Computed values

Ta4AgAu in No. 1 / DFT (r2SCAN) / atomic volume: 17.8 Å³ per atom